First-principles data

At the HSE06+SOC level, AgScSe2 (P-3m1) shows an intrinsic carrier concentration at 900 K of 1.5e+16 per cm³.

According to HSE06+SOC, BaMg2Ge2 (I4/mmm) has an intrinsic carrier concentration at 300 K of 3.6e+20 per cm³, an intrinsic carrier concentration at 600 K of 4e+20 per cm³ and an intrinsic carrier concentration at 900 K of 4.9e+20 per cm³.

According to r²SCAN+SOC, BaSrCu2Se2F2 (P4mm) has an intrinsic carrier concentration at 900 K of 1.6e+15 per cm³.

At the r²SCAN+SOC level, BaAsSe2 (C2) shows an intrinsic carrier concentration at 900 K of 2.8e+16 per cm³.

According to DFT-HSE06, NdRh3C (Pm-3m) has an intrinsic carrier concentration at 300 K of 1.3e+21 per cm³, an intrinsic carrier concentration at 600 K of 1.3e+21 per cm³ and an intrinsic carrier concentration at 900 K of 1.3e+21 per cm³.

At the r²SCAN+SOC level, Ga4AsP3 (P-43m) shows an intrinsic carrier concentration at 900 K of 4.3e+15 per cm³.

At the HSE06+SOC level, PdSi3P2 (P1) shows an intrinsic carrier concentration at 300 K of 7.5e+15 per cm³, an intrinsic carrier concentration at 600 K of 8.3e+17 per cm³ and an intrinsic carrier concentration at 900 K of 5.7e+18 per cm³.

According to r²SCAN+SOC, wurtz-stannite AgCd2GaSe4 (Pmn2_1) (remark: The undoped crystal's own electrons and holes change the coefficient by 10 μV/K or more up to 10¹⁸ per cm³ at 900 K, and the second set's often at heavier doping and lower temperature too. Those values hang on the gap, and on giving electrons and holes the same relaxation time. r2SCAN usually makes a gap too narrow. HSE06 gives these bands a gap of 1.46 eV) has an intrinsic carrier concentration at 600 K of 1.3e+15 per cm³ and an intrinsic carrier concentration at 900 K of 6.4e+16 per cm³.

According to r²SCAN+SOC, AlGeP (P3m1) (remark: The undoped crystal's own electrons and holes change the coefficient by 10 μV/K or more up to 10¹⁸ per cm³ at 900 K, and the second set's often at heavier doping and lower temperature too. Those values hang on the gap, and on giving electrons and holes the same relaxation time. r2SCAN usually makes a gap too narrow. HSE06 gives these bands a gap of 1.20 eV) has an intrinsic carrier concentration at 600 K of 8.1e+15 per cm³ and an intrinsic carrier concentration at 900 K of 3.2e+17 per cm³.

At the HSE06+SOC level, Cu2GeSe3 (copper germanium selenide) (Cc) shows an intrinsic carrier concentration at 300 K of 8.4e+14 per cm³, an intrinsic carrier concentration at 600 K of 1.8e+17 per cm³ and an intrinsic carrier concentration at 900 K of 1.9e+18 per cm³.

At the HSE06+SOC level, cubic antiperovskite potassium auride oxide shows an intrinsic carrier concentration at 900 K of 7.8e+16 per cm³.

According to HSE06+SOC, Cu2ZnSnS4 (CZTS) (Pmn2_1) has an intrinsic carrier concentration at 900 K of 2.1e+16 per cm³.